First-principles data

In5As3SO2 (Pmm2), -1.6% uniaxial strain along [100] by DFT (r2SCAN) => mean atomic volume 26.1 Å3/atom